First-principles data

When Al4 Mn1 Th2 (Cmcm) is calculated with GGA-PBE, the ρ is 6.78 g/cm^3, the energy above the convex hull of competing phases is 58 meV/atom, the cohesive energy of the solid is 4.64 eV atom⁻¹ and the N(EF) is 0.43 per eV per atom.
When Sr2Mn2RhSb4 (P4mm) is calculated with r2SCAN meta-GGA, the ρ is 6.25 g/cm^3, the cohesive energy of the solid is 3.58 eV atom⁻¹ and the N(EF) is 0.21 per eV per atom.
We ran r2SCAN meta-GGA on Bi1 Mn1 Ni1 (P4/nmm) and found that its ρ is 9.68 g/cm^3, its energy above the convex hull of competing phases is 159 meV/atom, its cohesive energy of the solid is 3.42 eV atom⁻¹ and its N(EF) is 0.49 per eV per atom.
We ran r2SCAN+rVV10 on C8 Cs1 P1 (C2/m) and found that its ρ is 2.49 g/cm^3, its energy above the convex hull of competing phases is 97 meV/atom and its cohesive energy of the solid is 6.63 eV atom⁻¹.
We ran PBE+U on F5 Fe2 Li1 O1 (C2) and found that its ρ is 3.53 g/cm^3.
We ran r2SCAN+rVV10 on Br6 Cs3 La1 (C2/c) and found that its ρ is 4.11 g/cm^3, its energy above the convex hull of competing phases is 16 meV/atom and its cohesive energy of the solid is 3.72 eV atom⁻¹.
We ran r2SCAN meta-GGA on Fe1 Rh3 (P63/mmc) and found that its ρ is 11.25 g/cm^3 and its N(EF) is 0.70 per eV per atom.
When Co1 I2 (P-3m1) is measured, the cohesive energy is 2.52 eV per atom (heats of formation). When Co1 I2 (β) is measured, the density is 5.45 g/cm³ (298 K). We ran r2SCAN+rVV10 on Co1 I2 (I-42d) and found that its ρ is 4.94 g/cm^3 and its cohesive energy of the solid is 2.89 eV atom⁻¹.
We ran r2SCAN meta-GGA on Ag1 As2 Cs1 Si1 (Cmme) and found that its ρ is 4.69 g/cm^3, its energy above the convex hull of competing phases is -22 meV/atom and its cohesive energy of the solid is 3.16 eV atom⁻¹.
When B2 Os1 Sc2 (P4/mbm) is calculated with r2SCAN meta-GGA, the ρ is 7.85 g/cm^3, the energy above the convex hull of competing phases is 82 meV/atom, the cohesive energy of the solid is 6.34 eV atom⁻¹ and the N(EF) is 0.41 per eV per atom.
We ran GGA-PBE on Cl3 Li1 V1 (P63/mmc) and found that its ρ is 1.90 g/cm^3, its energy above the convex hull of competing phases is 88 meV/atom and its cohesive energy of the solid is 3.65 eV atom⁻¹.
As measured, CdIn2Se4 (I-4) has a density of 5.54 g/cm³ (β). We ran r2SCAN meta-GGA on defect chalcopyrite CdIn2Se4 (I-4) and found that its ρ is 5.31 g/cm^3, its energy above the convex hull of competing phases is -27 meV/atom and its cohesive energy of the solid is 3.02 eV atom⁻¹.